DFT results

Within binary-encounter-Bethe (BEB) theory on Hartree-Fock orbitals with an ωB97M-V threshold, gaseous TiCpF (name: (cyclopentadienyl)fluorotitanium) (remark: not checked against measurements; Hartree-Fock's electronic state may differ from DFT's) is found to have a total electron-impact ionization cross section at 50 eV of 13.6 Å², a total electron-impact ionization cross section at 70 eV of 14.6 Å², a total electron-impact ionization cross section at 100 eV of 14.5 Å², a total electron-impact ionization cross section at 200 eV of 12.0 Å², a total electron-impact ionization cross section at 500 eV of 7.24 Å² and a total electron-impact ionization cross section at 1000 eV of 4.45 Å².
gaseous TiCp(OH) (name: (cyclopentadienyl)(hydroxo)titanium) was studied in binary-encounter-Bethe (BEB) theory on Hartree-Fock orbitals with an ωB97M-V threshold (remark: not checked against measurements; Hartree-Fock's electronic state may differ from DFT's), where its total electron-impact ionization cross section at 50 eV equals 15.3 Å², its total electron-impact ionization cross section at 70 eV equals 16.3 Å², its total electron-impact ionization cross section at 100 eV equals 16.0 Å², its total electron-impact ionization cross section at 200 eV equals 12.9 Å², its total electron-impact ionization cross section at 500 eV equals 7.74 Å² and its total electron-impact ionization cross section at 1000 eV equals 4.73 Å².
Within binary-encounter-Bethe (BEB) theory on Hartree-Fock orbitals with an ωB97M-V threshold, gaseous Ti(NH3) (name: amminetitanium) (remark: not checked against measurements; Hartree-Fock's electronic state may differ from DFT's) is found to have a total electron-impact ionization cross section at 50 eV of 9.68 Å², a total electron-impact ionization cross section at 70 eV of 9.20 Å², a total electron-impact ionization cross section at 100 eV of 8.35 Å², a total electron-impact ionization cross section at 200 eV of 6.20 Å², a total electron-impact ionization cross section at 500 eV of 3.55 Å² and a total electron-impact ionization cross section at 1000 eV of 2.14 Å².
Within binary-encounter-Bethe (BEB) theory on Hartree-Fock orbitals with an ωB97M-V threshold, gaseous SiCl2(NHtBu) (name: (tert-butylamido)dichlorosilicon) (remark: not checked against measurements) is found to have a total electron-impact ionization cross section at 50 eV of 19.9 Å², a total electron-impact ionization cross section at 70 eV of 21.1 Å², a total electron-impact ionization cross section at 100 eV of 20.5 Å², a total electron-impact ionization cross section at 200 eV of 16.1 Å², a total electron-impact ionization cross section at 500 eV of 9.36 Å² and a total electron-impact ionization cross section at 1000 eV of 5.65 Å².
Within binary-encounter-Bethe (BEB) theory on Hartree-Fock orbitals with an ωB97M-V threshold, gaseous Mo(NMe2) (name: (dimethylamido)molybdenum) (remark: not checked against measurements; Hartree-Fock's electronic state may differ from DFT's) is found to have a total electron-impact ionization cross section at 50 eV of 13.9 Å², a total electron-impact ionization cross section at 70 eV of 14.3 Å², a total electron-impact ionization cross section at 100 eV of 13.7 Å², a total electron-impact ionization cross section at 200 eV of 10.7 Å², a total electron-impact ionization cross section at 500 eV of 6.27 Å² and a total electron-impact ionization cross section at 1000 eV of 3.79 Å².
Within binary-encounter-Bethe (BEB) theory on Hartree-Fock orbitals with an ωB97M-V threshold, gaseous InMe(NEt2) (name: (diethylamido)(methyl)indium) (remark: not checked against measurements) is found to have a total electron-impact ionization cross section at 50 eV of 19.1 Å², a total electron-impact ionization cross section at 70 eV of 20.3 Å², a total electron-impact ionization cross section at 100 eV of 19.8 Å², a total electron-impact ionization cross section at 200 eV of 15.8 Å², a total electron-impact ionization cross section at 500 eV of 9.43 Å² and a total electron-impact ionization cross section at 1000 eV of 5.76 Å².
Within binary-encounter-Bethe (BEB) theory on Hartree-Fock orbitals with an ωB97M-V threshold, gaseous Ga(NMe2)3 (name: tris(dimethylamido)gallium) (remark: not checked against measurements) is found to have a total electron-impact ionization cross section at 50 eV of 24.6 Å², a total electron-impact ionization cross section at 70 eV of 26.3 Å², a total electron-impact ionization cross section at 100 eV of 25.8 Å², a total electron-impact ionization cross section at 200 eV of 20.8 Å², a total electron-impact ionization cross section at 500 eV of 12.4 Å² and a total electron-impact ionization cross section at 1000 eV of 7.65 Å².
gaseous TaHF (name: fluorohydridotantalum) was studied in binary-encounter-Bethe (BEB) theory on Hartree-Fock orbitals with an ωB97M-V threshold (remark: not checked against measurements; Hartree-Fock's electronic state may differ from DFT's; a ground state's spin is unsure), where its total electron-impact ionization cross section at 50 eV equals 6.42 Å², its total electron-impact ionization cross section at 70 eV equals 6.66 Å², its total electron-impact ionization cross section at 100 eV equals 6.45 Å², its total electron-impact ionization cross section at 200 eV equals 5.19 Å², its total electron-impact ionization cross section at 500 eV equals 3.12 Å² and its total electron-impact ionization cross section at 1000 eV equals 1.92 Å².
Within binary-encounter-Bethe (BEB) theory on Hartree-Fock orbitals with an ωB97M-V threshold, gaseous Ru(CO)2 (name: dicarbonylruthenium) (remark: not checked against measurements; Hartree-Fock's electronic state may differ from DFT's) is found to have a total electron-impact ionization cross section at 50 eV of 10.7 Å², a total electron-impact ionization cross section at 70 eV of 11.5 Å², a total electron-impact ionization cross section at 100 eV of 11.5 Å², a total electron-impact ionization cross section at 200 eV of 9.62 Å², a total electron-impact ionization cross section at 500 eV of 5.92 Å² and a total electron-impact ionization cross section at 1000 eV of 3.66 Å².
Within binary-encounter-Bethe (BEB) theory on Hartree-Fock orbitals with an ωB97M-V threshold, gaseous Zn(SiMe3)2 (name: bis(trimethylsilyl)zinc) (remark: not checked against measurements) is found to have a total electron-impact ionization cross section at 50 eV of 26.8 Å², a total electron-impact ionization cross section at 70 eV of 27.8 Å², a total electron-impact ionization cross section at 100 eV of 26.7 Å², a total electron-impact ionization cross section at 200 eV of 20.8 Å², a total electron-impact ionization cross section at 500 eV of 12.2 Å² and a total electron-impact ionization cross section at 1000 eV of 7.44 Å².
gaseous MoCl(PMe3) (name: chloro(trimethylphosphine)molybdenum) was studied in binary-encounter-Bethe (BEB) theory on Hartree-Fock orbitals with an ωB97M-V threshold (remark: not checked against measurements; Hartree-Fock's electronic state may differ from DFT's), where its total electron-impact ionization cross section at 50 eV equals 20.2 Å², its total electron-impact ionization cross section at 70 eV equals 21.0 Å², its total electron-impact ionization cross section at 100 eV equals 20.1 Å², its total electron-impact ionization cross section at 200 eV equals 15.6 Å², its total electron-impact ionization cross section at 500 eV equals 9.02 Å² and its total electron-impact ionization cross section at 1000 eV equals 5.43 Å².
gaseous AlH(NH2) (name: amidohydridoaluminium) was studied in binary-encounter-Bethe (BEB) theory on Hartree-Fock orbitals with an ωB97M-V threshold (remark: not checked against measurements), where its total electron-impact ionization cross section at 50 eV equals 6.43 Å², its total electron-impact ionization cross section at 70 eV equals 6.45 Å², its total electron-impact ionization cross section at 100 eV equals 6.01 Å², its total electron-impact ionization cross section at 200 eV equals 4.51 Å², its total electron-impact ionization cross section at 500 eV equals 2.55 Å² and its total electron-impact ionization cross section at 1000 eV equals 1.52 Å².
Within binary-encounter-Bethe (BEB) theory on Hartree-Fock orbitals with an ωB97M-V threshold, gaseous WCp (name: (cyclopentadienyl)tungsten) (remark: not checked against measurements; Hartree-Fock's electronic state may differ from DFT's; a ground state's spin is unsure; a structure keeps a stray imaginary mode) is found to have a total electron-impact ionization cross section at 50 eV of 17.4 Å², a total electron-impact ionization cross section at 70 eV of 17.7 Å², a total electron-impact ionization cross section at 100 eV of 16.8 Å², a total electron-impact ionization cross section at 200 eV of 13.0 Å², a total electron-impact ionization cross section at 500 eV of 7.51 Å² and a total electron-impact ionization cross section at 1000 eV of 4.53 Å².
Within binary-encounter-Bethe (BEB) theory on Hartree-Fock orbitals with an ωB97M-V threshold, gaseous SnH2(SiH3) (name: dihydrido(silyl)tin) (remark: not checked against measurements) is found to have a total electron-impact ionization cross section at 50 eV of 9.75 Å², a total electron-impact ionization cross section at 70 eV of 9.54 Å², a total electron-impact ionization cross section at 100 eV of 8.65 Å², a total electron-impact ionization cross section at 200 eV of 6.21 Å², a total electron-impact ionization cross section at 500 eV of 3.37 Å² and a total electron-impact ionization cross section at 1000 eV of 1.98 Å².
Within binary-encounter-Bethe (BEB) theory on Hartree-Fock orbitals with an ωB97M-V threshold, gaseous W(CO)4(OH2) (name: aquatetracarbonyltungsten) (remark: not checked against measurements; Hartree-Fock's electronic state may differ from DFT's) is found to have a total electron-impact ionization cross section at 50 eV of 17.1 Å², a total electron-impact ionization cross section at 70 eV of 18.6 Å², a total electron-impact ionization cross section at 100 eV of 18.7 Å², a total electron-impact ionization cross section at 200 eV of 15.6 Å², a total electron-impact ionization cross section at 500 eV of 9.59 Å² and a total electron-impact ionization cross section at 1000 eV of 5.93 Å².
Within binary-encounter-Bethe (BEB) theory on Hartree-Fock orbitals with an ωB97M-V threshold, gaseous HfF(NMe2)2 (name: bis(dimethylamido)fluorohafnium) (remark: not checked against measurements; Hartree-Fock's electronic state may differ from DFT's) is found to have a total electron-impact ionization cross section at 50 eV of 19.0 Å², a total electron-impact ionization cross section at 70 eV of 20.3 Å², a total electron-impact ionization cross section at 100 eV of 20.0 Å², a total electron-impact ionization cross section at 200 eV of 16.2 Å², a total electron-impact ionization cross section at 500 eV of 9.67 Å² and a total electron-impact ionization cross section at 1000 eV of 5.90 Å².
gaseous Si(OH) (name: hydroxosilicon) was studied in binary-encounter-Bethe (BEB) theory on Hartree-Fock orbitals with an ωB97M-V threshold (remark: not checked against measurements), where its total electron-impact ionization cross section at 50 eV equals 5.55 Å², its total electron-impact ionization cross section at 70 eV equals 5.59 Å², its total electron-impact ionization cross section at 100 eV equals 5.26 Å², its total electron-impact ionization cross section at 200 eV equals 4.02 Å², its total electron-impact ionization cross section at 500 eV equals 2.32 Å² and its total electron-impact ionization cross section at 1000 eV equals 1.39 Å².
gaseous ZrI (name: zirconium monoiodide) was studied in binary-encounter-Bethe (BEB) theory on Hartree-Fock orbitals with an ωB97M-V threshold (remark: not checked against measurements; Hartree-Fock's electronic state may differ from DFT's; a ground state's spin is unsure), where its total electron-impact ionization cross section at 50 eV equals 12.0 Å², its total electron-impact ionization cross section at 70 eV equals 11.5 Å², its total electron-impact ionization cross section at 100 eV equals 10.4 Å², its total electron-impact ionization cross section at 200 eV equals 7.55 Å², its total electron-impact ionization cross section at 500 eV equals 4.16 Å² and its total electron-impact ionization cross section at 1000 eV equals 2.46 Å².
Within binary-encounter-Bethe (BEB) theory on Hartree-Fock orbitals with an ωB97M-V threshold, gaseous Al(OMe)2 (name: dimethoxoaluminium) (remark: not checked against measurements) is found to have a total electron-impact ionization cross section at 50 eV of 10.5 Å², a total electron-impact ionization cross section at 70 eV of 11.3 Å², a total electron-impact ionization cross section at 100 eV of 11.1 Å², a total electron-impact ionization cross section at 200 eV of 9.01 Å², a total electron-impact ionization cross section at 500 eV of 5.38 Å² and a total electron-impact ionization cross section at 1000 eV of 3.29 Å².
gaseous Mo(CO)(CNMe) (name: carbonyl(methyl isocyanide)molybdenum) was studied in binary-encounter-Bethe (BEB) theory on Hartree-Fock orbitals with an ωB97M-V threshold (remark: not checked against measurements; Hartree-Fock's electronic state may differ from DFT's; a ground state's spin is unsure), where its total electron-impact ionization cross section at 50 eV equals 14.8 Å², its total electron-impact ionization cross section at 70 eV equals 15.6 Å², its total electron-impact ionization cross section at 100 eV equals 15.2 Å², its total electron-impact ionization cross section at 200 eV equals 12.2 Å², its total electron-impact ionization cross section at 500 eV equals 7.28 Å² and its total electron-impact ionization cross section at 1000 eV equals 4.44 Å².
Within binary-encounter-Bethe (BEB) theory on Hartree-Fock orbitals with an ωB97M-V threshold, gaseous ZrCp(NMe2)2 (name: (cyclopentadienyl)bis(dimethylamido)zirconium) (remark: not checked against measurements; Hartree-Fock's electronic state may differ from DFT's) is found to have a total electron-impact ionization cross section at 50 eV of 29.9 Å², a total electron-impact ionization cross section at 70 eV of 31.5 Å², a total electron-impact ionization cross section at 100 eV of 30.6 Å², a total electron-impact ionization cross section at 200 eV of 24.2 Å², a total electron-impact ionization cross section at 500 eV of 14.1 Å² and a total electron-impact ionization cross section at 1000 eV of 8.57 Å².
gaseous Bi(vinyl) (name: vinylbismuth) was studied in binary-encounter-Bethe (BEB) theory on Hartree-Fock orbitals with an ωB97M-V threshold (remark: not checked against measurements), where its total electron-impact ionization cross section at 50 eV equals 10.1 Å², its total electron-impact ionization cross section at 70 eV equals 10.0 Å², its total electron-impact ionization cross section at 100 eV equals 9.26 Å², its total electron-impact ionization cross section at 200 eV equals 6.85 Å², its total electron-impact ionization cross section at 500 eV equals 3.82 Å² and its total electron-impact ionization cross section at 1000 eV equals 2.27 Å².
Within binary-encounter-Bethe (BEB) theory on Hartree-Fock orbitals with an ωB97M-V threshold, gaseous Rh(CO)(PH3) (name: carbonyl(phosphine)rhodium) (remark: not checked against measurements; Hartree-Fock's electronic state may differ from DFT's) is found to have a total electron-impact ionization cross section at 50 eV of 12.4 Å², a total electron-impact ionization cross section at 70 eV of 13.1 Å², a total electron-impact ionization cross section at 100 eV of 12.8 Å², a total electron-impact ionization cross section at 200 eV of 10.4 Å², a total electron-impact ionization cross section at 500 eV of 6.22 Å² and a total electron-impact ionization cross section at 1000 eV of 3.80 Å².
gaseous Ag(dmae) (name: (2-dimethylaminoethoxo)silver) was studied in binary-encounter-Bethe (BEB) theory on Hartree-Fock orbitals with an ωB97M-V threshold (remark: not checked against measurements; Hartree-Fock's electronic state may differ from DFT's), where its total electron-impact ionization cross section at 50 eV equals 18.1 Å², its total electron-impact ionization cross section at 70 eV equals 19.6 Å², its total electron-impact ionization cross section at 100 eV equals 19.6 Å², its total electron-impact ionization cross section at 200 eV equals 16.2 Å², its total electron-impact ionization cross section at 500 eV equals 9.85 Å² and its total electron-impact ionization cross section at 1000 eV equals 6.06 Å².
Within binary-encounter-Bethe (BEB) theory on Hartree-Fock orbitals with an ωB97M-V threshold, gaseous MoCp(OMe) (name: (cyclopentadienyl)(methoxo)molybdenum) (remark: not checked against measurements; Hartree-Fock's electronic state may differ from DFT's) is found to have a total electron-impact ionization cross section at 50 eV of 19.7 Å², a total electron-impact ionization cross section at 70 eV of 20.8 Å², a total electron-impact ionization cross section at 100 eV of 20.3 Å², a total electron-impact ionization cross section at 200 eV of 16.2 Å², a total electron-impact ionization cross section at 500 eV of 9.60 Å² and a total electron-impact ionization cross section at 1000 eV of 5.84 Å².
Within binary-encounter-Bethe (BEB) theory on Hartree-Fock orbitals with an ωB97M-V threshold, gaseous Fe(O2CH) (name: (formato)iron) (remark: not checked against measurements; Hartree-Fock's electronic state may differ from DFT's; a ground state's spin is unsure) is found to have a total electron-impact ionization cross section at 50 eV of 6.75 Å², a total electron-impact ionization cross section at 70 eV of 7.39 Å², a total electron-impact ionization cross section at 100 eV of 7.52 Å², a total electron-impact ionization cross section at 200 eV of 6.55 Å², a total electron-impact ionization cross section at 500 eV of 4.24 Å² and a total electron-impact ionization cross section at 1000 eV of 2.69 Å².
gaseous Sr(C5Me5) (name: (pentamethylcyclopentadienyl)strontium) was studied in binary-encounter-Bethe (BEB) theory on Hartree-Fock orbitals with an ωB97M-V threshold (remark: not checked against measurements), where its total electron-impact ionization cross section at 50 eV equals 28.8 Å², its total electron-impact ionization cross section at 70 eV equals 29.3 Å², its total electron-impact ionization cross section at 100 eV equals 27.7 Å², its total electron-impact ionization cross section at 200 eV equals 21.2 Å², its total electron-impact ionization cross section at 500 eV equals 12.1 Å² and its total electron-impact ionization cross section at 1000 eV equals 7.28 Å².
gaseous W(OMe)4 (name: tetramethoxotungsten) was studied in binary-encounter-Bethe (BEB) theory on Hartree-Fock orbitals with an ωB97M-V threshold (remark: not checked against measurements; its ionization threshold is unsure; Hartree-Fock's electronic state may differ from DFT's), where its total electron-impact ionization cross section at 50 eV equals 20.0 Å², its total electron-impact ionization cross section at 70 eV equals 21.8 Å², its total electron-impact ionization cross section at 100 eV equals 21.8 Å², its total electron-impact ionization cross section at 200 eV equals 18.0 Å², its total electron-impact ionization cross section at 500 eV equals 10.9 Å² and its total electron-impact ionization cross section at 1000 eV equals 6.69 Å².
gaseous Fe(dmbd)(CO)2 (name: dicarbonyl(2,3-dimethylbutadiene)iron) was studied in binary-encounter-Bethe (BEB) theory on Hartree-Fock orbitals with an ωB97M-V threshold (remark: not checked against measurements; Hartree-Fock's electronic state may differ from DFT's; a ground state's spin is unsure), where its total electron-impact ionization cross section at 50 eV equals 19.3 Å², its total electron-impact ionization cross section at 70 eV equals 21.2 Å², its total electron-impact ionization cross section at 100 eV equals 21.4 Å², its total electron-impact ionization cross section at 200 eV equals 17.9 Å², its total electron-impact ionization cross section at 500 eV equals 11.1 Å² and its total electron-impact ionization cross section at 1000 eV equals 6.85 Å².
gaseous ScBr (name: scandium monobromide) was studied in binary-encounter-Bethe (BEB) theory on Hartree-Fock orbitals with an ωB97M-V threshold (remark: not checked against measurements; Hartree-Fock's electronic state may differ from DFT's; a ground state's spin is unsure), where its total electron-impact ionization cross section at 50 eV equals 9.18 Å², its total electron-impact ionization cross section at 70 eV equals 8.94 Å², its total electron-impact ionization cross section at 100 eV equals 8.20 Å², its total electron-impact ionization cross section at 200 eV equals 6.06 Å², its total electron-impact ionization cross section at 500 eV equals 3.41 Å² and its total electron-impact ionization cross section at 1000 eV equals 2.03 Å².
gaseous SiI(NMe2)2 (name: bis(dimethylamido)iodosilicon) was studied in binary-encounter-Bethe (BEB) theory on Hartree-Fock orbitals with an ωB97M-V threshold (remark: not checked against measurements), where its total electron-impact ionization cross section at 50 eV equals 22.4 Å², its total electron-impact ionization cross section at 70 eV equals 23.3 Å², its total electron-impact ionization cross section at 100 eV equals 22.3 Å², its total electron-impact ionization cross section at 200 eV equals 17.3 Å², its total electron-impact ionization cross section at 500 eV equals 9.97 Å² and its total electron-impact ionization cross section at 1000 eV equals 5.99 Å².
gaseous V(NMe2)3 (name: tris(dimethylamido)vanadium) was studied in binary-encounter-Bethe (BEB) theory on Hartree-Fock orbitals with an ωB97M-V threshold (remark: not checked against measurements; Hartree-Fock's electronic state may differ from DFT's), where its total electron-impact ionization cross section at 50 eV equals 25.0 Å², its total electron-impact ionization cross section at 70 eV equals 26.8 Å², its total electron-impact ionization cross section at 100 eV equals 26.3 Å², its total electron-impact ionization cross section at 200 eV equals 21.2 Å², its total electron-impact ionization cross section at 500 eV equals 12.6 Å² and its total electron-impact ionization cross section at 1000 eV equals 7.67 Å².